First-principles data

KZn(NH2)2F (No. 15) by HSE06 => calculated band gap 4.38 eV